{"compound": "ErBiO₃", "space_group": "Ibca, orthorhombic", "system": "substitutional zirconium on the erbium site (ZrEr)", "method": "the study of a defect in HSE06 (with r2SCAN's lattice and size correction)", "remark": "4f levels left out", "HSE06 donor transition level of the dopant below the conduction-band minimum [eV]": 0.80, "HSE06 acceptor ionisation energy of the defect, measured from the top of the valence band [eV]": 2.38, "HSE06 ionization energy of the deepest defect level, measured from the nearer band edge [eV]": 0.80}
{"compound": "Hg₃SbO₄(BO₃)", "space_group": "Pna2₁, orthorhombic", "system": "substitutional fluorine on the oxygen site (FO)", "method": "a hydrogen-like model (on r2SCAN's band mass)", "remark": "a hydrogen-like estimate", "HSE06 donor transition level of the dopant below the conduction-band minimum [eV]": 0.02, "HSE06 ionization energy of the deepest defect level, measured from the nearer band edge [eV]": 0.02}
{"compound": "Sr₂Ti₃Ta₄O₁₈", "space_group": "P2₁/c, monoclinic", "system": "substitutional fluorine on the oxygen site (FO)", "method": "the study of a defect in HSE06 (on r2SCAN's structures)", "HSE06 donor transition level of the dopant below the conduction-band minimum [eV]": 0.52, "HSE06 ionization energy of the deepest defect level, measured from the nearer band edge [eV]": 0.52}
{"compound": "Na₄AlZrSi₂O₈(PO₄)", "space_group": "Cc, monoclinic", "system": "substitutional calcium on the sodium site (CaNa)", "method": "the study of a defect in HSE06 (on r2SCAN's structures)", "HSE06 donor transition level of the dopant below the conduction-band minimum [eV]": 0.62}
{"compound": "ZnAlON", "space_group": "Pca2₁, orthorhombic", "system": "substitutional fluorine on the oxygen site (FO)", "method": "a hydrogen-like model (on r2SCAN+rVV10's band mass)", "remark": "a hydrogen-like estimate", "HSE06 donor transition level of the dopant below the conduction-band minimum [eV]": 0.06, "HSE06 ionization energy of the deepest defect level, measured from the nearer band edge [eV]": 0.06}